First-principles data

amorphous In-Ga oxide (In:Ga = 1:2), Ga atom (neighbours O at 1.81, 1.85 and 1.90 Å; H at 1.58 Å; nearest metal In at 2.95 Å; 1.58 Å from the defect) at an O vacancy holding one H (charge 0; as H on metal; the missing O was bonded to 1 In and 3 Ga; nearest metals Ga at 1.4 Å, Ga at 2.2 Å, In at 2.3 Å, Ga at 2.7 Å and Ga at 3.3 Å) by LAK on r2SCAN geometries (remark: not checked against measurements; a learned potential made the glass; it may ionize in a larger cell; the isotropic part lacks core polarization; this form is never the stable one in HSE06) → isotropic ⁶⁹Ga hyperfine coupling 919 MHz, principal ⁶⁹Ga hyperfine value (smallest in size) 891 MHz, principal ⁶⁹Ga hyperfine value (middle in size) 891 MHz, principal ⁶⁹Ga hyperfine value (largest in size) 977 MHz
a-Ga-Zn-O (cation ratio Ga:Zn = 5:1), Ga atom (neighbours O at 1.79, 1.82, 1.89 and 1.90 Å; nearest metal Ga at 2.89 Å; 4.61 Å from the defect) at an O vacancy with two H 2.3 and 2.4 Å away (charge +1; as H2; the missing O was bonded to 3 Ga; the metals nearest to the vacant site are Ga at 1.7 Å, Ga at 2.6 Å, Ga at 2.8 Å, Ga at 2.9 Å and Ga at 3.4 Å) by HSE06 on r2SCAN geometries (remark: not checked against measurements; a learned potential made the glass; this method's Ga and In couplings were 30 to 70% too small in two measured radicals; the isotropic part lacks core polarization; this form is never the stable one in HSE06) → isotropic ⁶⁹Ga hyperfine coupling 19.1 MHz, principal ⁶⁹Ga hyperfine value (smallest in size) 18.4 MHz, principal ⁶⁹Ga hyperfine value (middle in size) 18.7 MHz, principal ⁶⁹Ga hyperfine value (largest in size) 20.3 MHz
deposition of solid Pt from gaseous PtF₆ and HCOOH by PtF₆ + 3 HCOOH → Pt + 3 CO₂ + 6 HF, with all other species gaseous by ωB97M-V with measured sublimation enthalpies (remark: this method missed its lab check) → reaction enthalpy at 298 K -11.50 eV
one S atom on free-standing monolayer h-BN with a four-vacancy pore of one removed N and its three neighbours, its 6 rim atoms exchanged for O by HSE06-D3(BJ) on r2SCAN+rVV10 geometries (remark: r2SCAN+rVV10 missed the one such barrier measured; a lower path may be missing; the atom probably desorbs more easily than it passes; partly strain, at r2SCAN+rVV10's lattice constant) → barrier to pass through the sheet from where it lands 0.98 eV